Computed values

Q: What does LDA give for Fe3Co2NiSn6 [Cmmm] (remark: doubtful: it includes the strain energy of another functional's geometry)?
A: The ΔH_mix relative to FeCoSn2 (P6/mmm) and FeNiSn2 (P6/mmm) is -1.213 meV per atom.